First-principles data

ordered AgIn0.5Ga0.5Te2 (I-42m), (100) surface plane, thickness t = 6.3 Å by r2SCAN+D3(BJ)-ATM => ionization potential 5.00 eV
AgIn2AsSe2 (I-4m2), (100) surface plane, thickness t = 4.3 Å by DFT-HSE06 => ionization potential 5.11 eV
Hg3SSe2 (Cc), (010) surface plane, thickness t = 6.4 Å by DFT-r2SCAN => ionization potential 5.54 eV
La3CuO6 (P2/m), (110) surface plane, thickness t = 12.6 Å by DFT (LDA) => ionization potential 5.44 eV
Hf2N2Se (P63/mmc), (11-20) surface plane, thickness t = 3.6 Å by DFT-r2SCAN => ionization potential 5.85 eV
ordered Cd0.25Hg0.25Zn0.5Te (Cm), (010) surface plane, thickness t = 4.4 Å by DFT-r2SCAN => ionization potential 5.73 eV
Sr2TiO3F2 (P4/nmm), (100) surface plane, thickness t = 7.5 Å by DFT-PBEsol => ionization potential 5.74 eV
alpha-AgVO3, (001) surface plane, thickness t = 7.9 Å by DFT-PBEsol => ionization potential 6.96 eV
NaBeSb (P63/mmc), (11-20) surface plane, thickness t = 6.2 Å by TASK => ionization potential 4.58 eV
CsLi2BiBr6 (R-3), (11-20) surface plane, thickness t = 3.5 Å by HISS => ionization potential 7.48 eV
RbAuS2 (Cmcm), (100) surface, 8.5 Å film by DFT-r2SCAN => ionization potential 4.44 eV
SrV3O8 (C2/m), (110) surface plane, thickness t = 14.0 Å by SOGGA => ionization potential 4.72 eV
PbClI (P4/nmm), (100) surface plane, thickness t = 11.8 Å by DFT-r2SCAN => ionization potential 6.84 eV
ordered MoS0.5Te1.5 (Pmn21), nanosheet, 1-layer slab by DFT (LDA) (remark: doubtful) => ionization potential 4.93 eV
CsAgS3 (C2/c), (110) surface plane, thickness t = 10.3 Å by DFT-HSE06 (remark: doubtful: a label or description may not fit the structure that was computed) => ionization potential 5.38 eV
Ca2CdSb2 (Pnma), (010) surface plane, thickness t = 4.6 Å by DFT-PBEsol => ionization potential 4.13 eV
LuTaO4 (C2/m), (001) surface plane, thickness t = 13.4 Å by DFT-HSE06 => ionization potential 8.46 eV
Y4AlCl5 (C2/m), (010) surface plane, thickness t = 7.5 Å by HISS => ionization potential 2.86 eV
Rb2In2As2O (C2/m), (010) surface plane, thickness t = 4.3 Å by DFT-HSE06 => ionization potential 2.95 eV
HfZrS4, neutral Hf vacancy in a sheet, 24-atom cell by DFT-r2SCAN => ionization potential 6.60 eV
ordered MoSe1.5Te0.5 (C2/m), nanosheet, 2 monolayers by optB88-vdW => ionization potential 4.73 eV
CoI3 (C2/m), nanosheet, 1-layer slab by DFT-HSE06 => ionization potential 6.05 eV
ordered In0.5Ga0.5S (P63mc), nanosheet, 1-layer slab by PBEsol+D3(BJ) (remark: doubtful) => ionization potential 6.52 eV
CuIrS2 (R-3m), (11-20) surface plane, thickness t = 10.7 Å by DFT-HSE06 => ionization potential 5.74 eV
Li5CuO4 (P-1), (100) surface, 9.9 Å film by DFT-r2SCAN => ionization potential 4.47 eV
SrS3 (Aea2), (100) surface, 10.1 Å film by optB88-vdW => ionization potential 4.73 eV
KN3 (R-3m), (11-20) surface, 8.3 Å film by DFT-r2SCAN => ionization potential 4.98 eV
Ca2PN3 (Cmce), (001) surface, 5.6 Å film by DFT-HSE06 => ionization potential 4.65 eV
Sc2CSe (R3m), (11-20) surface plane, thickness t = 5.6 Å by DFT-r2SCAN => ionization potential 3.67 eV
Pb3S2Br2, (001) surface slab, ca. 8 Å thick, in the ordered crystal's own setting by WC => ionization potential 5.29 eV
CsSnSe3 (P-1), (100) surface plane, thickness t = 17.7 Å by DFT-r2SCAN => ionization potential 5.32 eV
InCrO3 (Pnma), (100) surface plane, thickness t = 10.7 Å by r2SCAN+rVV10 (remark: not the ground state) => ionization potential 5.24 eV